Calculated properties

HSE06 predicts that Ge5Sn3 [P-4m2] (remark: doubtful: it includes the strain energy of another functional's geometry) has a ΔE$_{f}$ of 0.08 eV atom⁻¹.
HSE06 predicts that Ga2AlPN2 [Imm2] (remark: doubtful: it includes the strain energy of another functional's geometry) has a ΔE$_{f}$ of -0.50 eV atom⁻¹.
vdW-DF-cx gives GaInS$_{2}$Te [No. 9] a ΔE$_{f}$ of -0.50 eV atom⁻¹.
rVV10 predicts that ordered K$_{2}$S$_{0.5}$Se$_{0.5}$ [No. 12] has a ΔE$_{f}$ of -1.05 eV atom⁻¹.
Measurements on FeTiO3 (ilmenite, R-3) find a formation enthalpy of -1233.3 kJ/mol, or -2.5564 eV/atom (298 K). PBEsol gives FeTiO$_{3}$ [No. 38] a ΔE$_{f}$ of -2.19 eV atom⁻¹.
HSE06 predicts that ordered Ba$_{0.5}$Sr$_{0.5}$Al$_{2}$ [No. 216] has a ΔE$_{f}$ of -0.24 eV atom⁻¹.
r²SCAN+rVV10 predicts that ordered Al$_{2}$Se$_{2.5}$S$_{0.5}$ [No. 1] has a ΔE$_{f}$ of -1.04 eV atom⁻¹.
rMS-RPBEl gives Al$_{2}$In$_{2}$SeTe$_{3}$ [No. 156] (remark: doubtful: it includes the strain energy of another functional's geometry) a ΔE$_{f}$ of -0.38 eV atom⁻¹.
HSE06 predicts that Ba3SrTa2S9 [P-3m1] (remark: doubtful: it includes the strain energy of another functional's geometry) has a ΔE$_{f}$ of -1.68 eV atom⁻¹.
r²SCAN+D3(BJ) gives Sn$_{2}$SSe$_{2}$Te [No. 156] a ΔE$_{f}$ of -0.36 eV atom⁻¹.
Experimentally, AlCu3 (phase not stated) has a formation enthalpy of -16.8 kcal/mol, or -0.182 eV/atom (298 K). PBEsol predicts that L12 AlCu$_{3}$ has a ΔE$_{f}$ of -0.19 eV atom⁻¹.
AM05 predicts that TaTiSi$_{2}$ [No. 10] (remark: doubtful: it includes the strain energy of another functional's geometry) has a ΔE$_{f}$ of -0.30 eV atom⁻¹.
PBEsol predicts that VBa$_{3}$Se$_{5}$ [No. 140] has a ΔE$_{f}$ of -1.59 eV atom⁻¹.
HSE06 gives MnPd2 [C2/m] (remark: not the ground state) a ΔE$_{f}$ of -0.61 eV atom⁻¹.
PBEsol predicts that Tl$_{3}$AsO$_{4}$ [No. 173] has a ΔE$_{f}$ of -1.06 eV atom⁻¹.
PBEsol predicts that SnCd3SeTe3 [R3m] has a ΔE$_{f}$ of -0.33 eV atom⁻¹.
LDA predicts that Zn$_{4}$PbSSe$_{4}$ [No. 160] (remark: doubtful: it includes the strain energy of another functional's geometry) has a ΔE$_{f}$ of -0.57 eV atom⁻¹.
LDA gives PbMgGeO$_{4}$ [No. 26] (remark: doubtful: the cell isn't fully relaxed) a ΔE$_{f}$ of -1.54 eV atom⁻¹.
PBEsol predicts that HfGe$_{2}$N$_{4}$ [No. 122] has a ΔE$_{f}$ of -0.55 eV atom⁻¹.
PBEsol predicts that PdMg$_{2}$O$_{4}$ [No. 65] has a ΔE$_{f}$ of -1.82 eV atom⁻¹.
AM05 gives ZnIrMo [No. 99] a ΔE$_{f}$ of -0.20 eV atom⁻¹.
HSE06 predicts that W$_{7}$Ta [No. 123] has a ΔE$_{f}$ of -0.06 eV atom⁻¹.
TM gives NiNbB$_{4}$ [No. 65] (remark: doubtful: it includes the strain energy of another functional's geometry) a ΔE$_{f}$ of -0.40 eV atom⁻¹.
r2SCAN gives Pt$_{5}$Ba [No. 191] a ΔE$_{f}$ of -0.56 eV atom⁻¹.